Simulation summary

formula	symmetry	case	method	remark	result
amorphous HfO$_2$ with 6.7 F atoms/nm²	-	Cl atom (in Cl5Si2; bonded to Si; one of 4 alike) of reacted Si2Cl6 (split into Cl5FSi2 (with F from the slab, on Hf) and Cl (on Hf)), at a coverage of 0.84/nm²	PBEsol ΔSCF on r²SCAN+rVV10 geometries	not checked against measurements; one small patch, and a learned potential made the glass; the surface is metastable, as it has a lower form; other products may be lower	Cl 2p3/2 binding energy minus that of Cl bonded to Si in gaseous Si$_2$Cl$_6$ -0.34 eV
Ge	-	substitutional mercury (Hg$_{Ge}$), at the experimental lattice constants, -1 charge state, spin-1/2, near-Cs symmetry	HSE06	probably depends on the cell's size; sensitive to the k-mesh	sum of Ge atomic spin populations 0.90 electrons; sum of Hg atomic spin populations 0.10 electrons
4H-SiC	P63mc	N on C's site next to Ti on Si's site, in its lowest form at each charge	HSE06	not checked against measurements	E(1+/0) - E$_{VBM}$ 2.18 eV; dε(+1/0)/dP, referenced to the VBM 12 meV/GPa; pressure derivative of the (+1/0) level depth below the conduction-band minimum -10 meV/GPa
MgF$_2$ (110)	-	reaction Mg* + 2 F* + Zn(C2H5)2(g) → Mg vacancy + MgF(C2H5)(g) + ZnF(C2H5)(g) at a top Mg atom (originally bonded to 5 F), surface area of 1.58 nm² per cell	HSE06-D3(BJ)//r²SCAN+rVV10	r2SCAN+rVV10 missed its lab check on which materials etch	overall reaction energy, normalised to the number of atoms removed 6.81 eV
wurtzite GaN	P63mc	S on N's site next to interstitial H, net spin 0 μB at charge +2 and 1 μB at charge +1	DD-r²SCAN	one charge is never the lowest (negative U); the pair isn't bound at some charges	E(2+/1+) - E$_{VBM}$ 3.13 eV; E$_{CBM}$ - E(2+/1+) 0.56 eV
reaction Ti(CH3CH(CH3)O)3* → Ti(CH3CH(CH3)O)2* + CH3CH(CH3)O* on Si/Ti-terminated C54-TiSi2(131) (axes a < b < c)	-	-	r²SCAN+rVV10//rev-vdW-DF2	this method puts whole depositions too far uphill	ΔE of reaction with adsorbates at infinite separation 0.28 eV
amorphous oxide with a metal composition of In:Ga:Zn = 2:1:1	-	Zn atom (bonded to 4 O; to 5 O without the defect; 2.19 Å from the defect) at an O vacancy holding one H (charge -1; as H on metal; the missing O was bonded to 3 In and 1 Zn; nearest metals In at 1.8 Å, In at 2.1 Å, Zn at 2.2 Å, In at 2.3 Å and Ga at 3.2 Å)	r²SCAN	such values missed their lab check; a learned potential made the glass; it may ionize in a larger cell; metals trap two of the electrons, and in HSE06 such forms are almost never as stable as charge +1	⁶⁷Zn quadrupole coupling constant (C_Q) 43.6 MHz; quadrupolar asymmetry 0.13
β-Ga$_2$O$_3$	-	defect pair of gallium-site lithium and oxygen-site fluorine (Li$_{Ga}$–F$_{O}$), charge 0, spin 1/2, on the Ga site with 4 O at a mean 1.84 Å and the O site with 3 Ga at a mean 1.91 Å, about C1 symmetry, nucleus: Ga with 4 O at 1.82 to 1.89 Å, 1.89 Å from the atom with the most spin	PBEsol on HSE06 geometries	the isotropic part lacks core polarization	⁶⁹Ga isotropic hyperfine coupling -69.9 MHz; Ga-69 dipolar hyperfine constant A$_{dip}$ (A∥ = A$_{iso}$ + 2A_dip) 1.39 MHz
a bilayer of SnSSe (S-Sn-Se from the bottom) in AbC BcA stacking	-	sites lettered from the bottom, anions in capitals	r²SCAN+rVV10	-	vdW gap d$_{vdW}$ (atomic plane to atomic plane) 3.182 Å; rigid-layer shear mode frequency 14.2 cm-1; rigid-layer compressional mode frequency 27.9 cm-1
Ni$_3$Si	Pm-3m	cobalt diffusing by the vacancy mechanism, substitutional on the Ni site, paired with a Ni vacancy, chemical potentials limited by the elemental phases or spontaneous vacancy formation, competing compounds neglected	RPBE on r²SCAN geometries	the same calculation in r2SCAN missed its lab check; an upper bound; diffusion in real samples may be far faster	activation energy of diffusion with equilibrium vacancies, Ni-rich 2.40 eV; activation energy of diffusion with equilibrium vacancies, Si-rich 1.83 eV
unmodified ZrO$_2$(-111) in the monoclinic phase	-	ordered monolayer of the carboxylic acid C13H23F3O2 (R-COOH → RCOO* + H*, R = 12,12,12-trifluorododecyl, H* on a surface anion), Γ = 4.51 molecules nm⁻², 2/cell	rev-vdW-DF2	this kind of calculation missed its lab check	molecular layer thickness, taken as the vertical distance from the uncoated surface's top atom to the layer's top atom, H not counted 14.6 Å
h-BN	-	defect pair of nitrogen-site carbon and boron-site beryllium (C$_{N}$–Be$_{B}$), at the measured lattice, charge 0, spin 1, about C2v symmetry, nucleus: B with 3 N at 1.42 to 1.47 Å, 4.02 Å from the atom with the most spin, mean of 2 alike	HSE06	the ground state is unsure; in a test radical the isotropic part was over 25% off the all-electron value	¹¹B Fermi contact term A$_{iso}$ 3.62 MHz; axial part b of the boron-11 hyperfine tensor (where A∥ = a + 2b) 0.93 MHz